First-principles data

With PET-OMat-S (machine-learned potential), we obtain for CoNi3Cu8 in P-3m1 a Hill-averaged shear modulus GH of 65.52 GPa, a Young's modulus (Voigt–Reuss–Hill average) of 173.1 GPa, a second-order elastic constant C11 of 276.4 GPa, a second-order elastic constant C12 of 117.1 GPa, a second-order elastic constant C13 of 92.97 GPa and a second-order elastic constant C33 of 288.6 GPa.
With vdW-DF3-opt1, we obtain for MgBe4S2Se3 in R3m a computed band gap of 2.62 eV.
With BEEF-vdW, we obtain for MgSiPBi in I212121 a Hill-averaged shear modulus GH of 22.21 GPa, a Young's modulus (Voigt–Reuss–Hill average) of 57.52 GPa, a VRH Poisson's ratio of 0.295, a polycrystalline P-wave velocity of 4.107 km s⁻¹ and a speed of sound (shear waves, polycrystal) of 2.216 km s⁻¹.
Calculations on Hf3BN2 in Immm with vdW-DF3-opt2 yield a DOS within ~0.2 eV of EF of 0.232 states/eV per atom.